| compound | space group | functional | remark | mixing enthalpy with respect to I4/mmm Ta2Nb2Mn and I4/mmm Ta2Nb2Fe [meV/atom] |
|---|---|---|---|---|
| Ta4Nb4MnFe | Cmmm | AM05 | doubtful: it includes the strain energy of another functional's geometry | -3.648 |